{"compound": "InGa2N2As", "space_group": "No. 44", "system": "neutral gallium vacancy (next to 2 N), cell size N_atoms = 30", "method": "DFT (LDA)", "electronic density of states near the Fermi level (within about 0.4 eV) [states/eV per atom]": 0.103}
{"compound": "Ta4Ni3", "space_group": "Cmmm", "system": "neutral Ta vacancy (14-fold site), 28-atom cell, Ni-rich", "method": "DFT-r2SCAN", "defect formation energy [eV]": 1.83}
{"compound": "Sc4GeTe3", "space_group": "No. 65", "system": "bromine on the tellurium site (site 2 of 2), 1-in-12 replacement", "method": "DFT (LDA)", "remark": "doubtful: it includes the strain energy of another functional's geometry", "substitution energy [eV]": 0.04}
{"compound": "EuHg3", "system": "film with its surfaces parallel to the (0001) planes, roughly 8 Å in thickness, outermost Eu sites occupied by Cd", "method": "DFT-PBEsol", "spin polarisation near the Fermi level [%]": 19.26, "maximum site-projected spin moment [μB]": 6.973}
{"compound": "cesium magnesium iodide (CsMgI3)", "space_group": "No. 194", "system": "(10-10) facet, film thickness 14.1 Å", "method": "DFT-PBEsol", "surface energy γ [J/m^2]": 0.07}
{"compound": "CsNaMg2Sb2", "space_group": "No. 99", "system": "neutral antimony vacancy (site 2 of 2), cell size N_atoms = 24", "method": "DFT-r2SCAN", "mean outward relaxation of the nearest neighbours around the defect [Å]": -0.064, "maximum host-atom displacement Δr_max [Å]": 0.078}
{"compound": "LaAgO", "space_group": "No. 129", "system": "lead on the silver site, 1-in-8 replacement", "method": "DFT-PBEsol", "remark": "doubtful", "substitution energy [eV]": -0.34}
{"compound": "BaPtTe(11-20) surface", "space_group": "No. 194", "system": "film thickness 9.2 Å", "method": "HSE12", "EA [eV]": 2.90}
{"compound": "Pb2GeBr6", "space_group": "P-31m", "system": "sheet, 2 layers", "method": "SG4", "calculated band-gap energy [eV]": 2.37}
{"compound": "Rb2OsO2F4", "space_group": "C2/m", "method": "rSCAN", "remark": "doubtful: it includes the strain energy of another functional's geometry", "E_form [eV/atom]": -2.21}
{"compound": "Si7C4Ge3", "space_group": "No. 1", "system": "neutral silicon vacancy (site 6 of 7), cell size N_atoms = 28", "method": "DFT-r2SCAN", "remark": "doubtful: the cell, or its vacuum, may be too small for this result", "electronic density of states near the Fermi level (within about 0.4 eV) [states/eV per atom]": 0.180}
{"compound": "BaPd5Ga2(0 1 0) surface", "space_group": "No. 71", "system": "film thickness 10.6 Å", "method": "DFT-r2SCAN", "remark": "doubtful", "electronic density of states near the Fermi level (within about 0.2 eV) [states/eV per atom]": 0.334}